Within r2SCAN+rVV10, a single Ru adatom on one layer of pseudomorphic Pd on Cu(111) (remark: this method missed its lab check on metal adatoms; a lower site may have been missed; the added element's arrangement is assumed; one such structure, met by chance) is found to have an adsorption energy from the free atom, once it has entered or rearranged the surface of -4.741 eV.